Simulation summary

| Crystal | Space group | Method | Result |
|---|---|---|---|
| KNb12C8Se8 | P63/mmc | r2SCAN | density 6.05 g/cm³; energy above competing phases 46 meV/atom; cohesive energy 6.32 eV/atom; states at Fermi level 0.37 per eV per atom |
| V6Ni16Si7 G-phase | - | r2SCAN | density 7.20 g/cm³; energy above competing phases -19 meV/atom; cohesive energy 5.15 eV/atom; states at Fermi level 0.64 per eV per atom |
| FeSb8(BF4)7F36 | Pm | r2SCAN+rVV10 | density 3.77 g/cm³; energy above competing phases 44 meV/atom; cohesive energy 4.21 eV/atom |
| Y4MgW2O12 | C2/m | r2SCAN | density 6.40 g/cm³; cohesive energy 6.81 eV/atom |
| Y3O3(OH)Se | R-3m | optB86b-vdW | density 5.18 g/cm³; energy above competing phases 22 meV/atom |
| HfTi2C2 | R-3m | r2SCAN | density 7.53 g/cm³; energy above competing phases 71 meV/atom; cohesive energy 7.03 eV/atom; states at Fermi level 0.55 per eV per atom |
| SrNi2Ge2 | I4/mmm | PBEsol | density 6.73 g/cm³; states at Fermi level 0.65 per eV per atom |
| VRu2 | Pnma | r2SCAN | density 10.42 g/cm³; energy above competing phases 34 meV/atom; cohesive energy 5.98 eV/atom; states at Fermi level 0.67 per eV per atom |
| MgP4O11 | P-1 | r2SCAN+rVV10 | density 2.62 g/cm³; energy above competing phases 11 meV/atom; cohesive energy 5.38 eV/atom |
| MgZnO2 | Pmc21 | r2SCAN+rVV10 | density 4.31 g/cm³; energy above competing phases 63 meV/atom; cohesive energy 4.57 eV/atom |
| Zn8B12O25 | Cm | r2SCAN+rVV10 | density 4.27 g/cm³; energy above competing phases 54 meV/atom; cohesive energy 5.82 eV/atom |
| La2Rh2In | P4/mbm | r2SCAN | density 8.50 g/cm³; energy above competing phases 37 meV/atom; cohesive energy 5.00 eV/atom; states at Fermi level 0.56 per eV per atom |